bare Ge(100) p(2×2) surface with tilted dimers, Si atom (in Cl3Si; bonded to 3 Cl, and to Ge of the surface) of reacted SiCl4 (split into Cl3Si (on Ge) and Cl (on Ge)), 0.78 nm⁻² coverage | r2SCAN on r2SCAN+rVV10 geometries (remark: other products may be lower) | Bader charge of Si (ground state): 2.18 e | Bader charge of Si (with the core hole, counting its charge): 1.53 e | adsorbate's gain of Bader electrons with the core hole (which overstates the charge transfer): 0.66
hydroxylated rutile-phase SnO2(110) bearing 4.7 terminal and 4.7 bridging OH groups per nm², reaction O-Sn(NMe2)3* → O-SnH(NMe2)2* + MeN=CH2 (β-hydride elimination; following O-H* + Sn(NMe2)4 → O-Sn(NMe2)3* + HNMe2; the grafted Sn is bonded to one O and one OH of the surface), surface supercell of 1.29 nm² | HSE06-D3(BJ)//r2SCAN+rVV10 (remark: not checked against measurements; sensitive to the slab's thickness) | reaction energy (to the separated products, at the best site found): 1.24 eV
the gas-phase ion-pair formation e⁻ + NI → N⁺ + I⁻ + e⁻ | PBE0-D3(BJ)//ωB97X-D3(BJ) (remark: not checked against measurements) | thermochemical threshold energy at 0 K: 13.56 eV
In-Ga-Zn oxide (amorphous, 1:4:1 metal atomic ratio), In atom (neighbours O at 2.08, 2.11, 2.17, 2.21, 2.28 and 2.47 Å; nearest metal Zn at 3.15 Å; 5.01 Å from the defect) at an O vacancy (charge +1; the missing O was bonded to 3 Ga; nearest metals Ga at 1.7 Å, Ga at 2.0 Å, Ga at 2.1 Å, Ga at 2.8 Å and Ga at 3.4 Å) | r2SCAN (remark: a learned potential made the glass; this form is never the stable one in HSE06) | net s spin on the atom (in its PAW sphere): 0.006 electrons | net p spin on the atom (in its PAW sphere): 0.002 electrons | net d spin on the atom (in its PAW sphere): 0.001 electrons
the gas-phase abstraction Ru(chd)(CO)3 + OH → Ru(cyclo[CH2CHCHCHCHCH])(CO)3 + H2O, chd: 1,3-cyclohexadiene | r2SCAN-D4//ωB97X-D3(BJ) (remark: the same calculation in ωB97M-V missed its lab check on transition metals' reaction enthalpies) | reaction enthalpy at 298 K: -133.2 kJ/mol
aqueous cleavage of the Si-O bond of SiF2-O in the ring SiF2O(SiH2O)3 (a cluster model of SiO2) by acid hydrolysis with H3O⁺, explicit solvation by 3 further H2O, 1 mol dm⁻³ etchant, by an associative mechanism | ωB97M-V/SMD//B3LYP-D4 (remark: this method missed its lab check; in ωB97M-V/SMD it lies below a neighboring minimum, so is no barrier from that side; probably too high, as the hydronium must stay beside the bond) | Gibbs energy of the fourth transition state relative to the separated reactants (Si-O breaks, 25 °C): 75.7 kJ/mol
sinoite (Si2ON2), Er substitutional on Si (Er_Si), each chemical potential set to the energy per atom of the pure element | r2SCAN with HSE06 band edges (remark: not converged with the cell's size; the guest's 4f shell is frozen; not checked against measurements) | formation energy with Fermi level in mid gap: 1.20 eV | most stable charge with Fermi level in mid gap: -1 e
InGaZnO4 [P2/m], interstitial F, with its cations ordered, net spin 1 μB at charge 0 and 0 μB at charge -1 | DD-r2SCAN | mass-weighted displacement ΔQ between the charge states (0/-1): 5.07 amu^½ Å | largest displacement of an atom between the charge states (0/-1): 0.61 Å
first intermediate in the aqueous cleavage of the Si-O bond of SiH(OSiH3)2-OSiH3 (a cluster model of hydrogen silsesquioxane) by HF, 3 further explicit waters, etchant at 1 mol/L, associative path; at this point: adduct | ωB97M-V/SMD//B3LYP-D4 | Si-O Wiberg bond order (bond to the leaving group): 0.68 | intrinsic atomic orbital charge on the central Si: 1.66 e | intrinsic atomic orbital charge on the leaving O: -1.01 e | Si-F Wiberg bond order (new bond): 0.46
amorphous Si3N4 with 4.3×10¹⁴ cm⁻² NH2 and 4.3×10¹⁴ cm⁻² NH, RuO4 adsorbed on a full inhibitor layer of CF3COOH (bound by CF3COOH + NH2* → C2O2F3* + NH3; 3.4 per nm²), supercell area 1.16 nm², p_gas = 10 Pa | transition-state theory on optB88-vdW//r2SCAN+rVV10 (remark: not checked against measurements; one patch of a glass that a learned potential made; the slab has a lower form; with estimated vibrations) | log10 of the equilibrium fractional coverage by the intact molecule, ignoring reactions (250 °C): -6.2
gaseous HfCl2(OMe)2, name: dichlorodimethoxohafnium | ωB97X-D3(BJ) | Hf-Cl distance (center to ligand): 2.363 Å | Hf-O distance (center to ligand): 1.895 Å | Cl-Hf-Cl angle: 111 degrees | Cl-Hf-O angle: 109 degrees | O-Hf-O angle: 110 degrees
clean Si(001)-2×1, reaction PH3(g) → PH2* + H* (dissociative adsorption; PH2 goes to the Si atom and H to the As atom) at the two atoms of one dimer (bare Si and bare As), 2.36 nm² cell | r2SCAN+rVV10 (remark: this method missed its lab check on barriers; a higher saddle may lie on the way) | transition-state energy (relative to the separated reactants): 0.02 eV | reverse barrier: 1.11 eV
Cu [Fm-3m], Cr migration by the vacancy mechanism, path: the lowest for long-range travel, on Cu's site, paired with a vacancy of Cu | r2SCAN | migration barrier: 0.74 eV
V_O + H near the interface of a-HfO2 on a-InGaZnO4, in the amorphous InGaZnO4, 1.0 Å away from interface 1 | TASK (remark: one site in one model; a metastable level in HSE06; the passivant doesn't stay bonded at the defect; includes a wider rearrangement of the stack; its depth differs with its charge; the same calculation in HSE06 missed its lab check) | transition level above valence band of amorphous InGaZnO4 (+2/+1): 1.32 eV
the gas-phase dissociation GaMe2(NSi2H6) → GaMe(NSi2H6) + CH3 | ωB97M-V//ωB97X-D3(BJ) (remark: not checked against measurements) | bond dissociation energy at 0 K: 3.27 eV
asymmetric 47° (-3 7 -6)/(-3 1 -6) interface in a bicrystal of C11b WSi2 | r2SCAN + Landauer transport (remark: this method missed its lab check on pure metals' clean boundaries; a lower structure may exist; sensitive to the cell, as the crystal has few channels) | specific resistance: 24.8 fΩ m² | mean electron reflection probability (incident from the (-3 7 -6) grain): 77.7 % | mean electron reflection probability (incident from the (-3 1 -6) grain): 79.4 % | Landauer conductance per area: 0.03173 ×10¹⁵ S/m²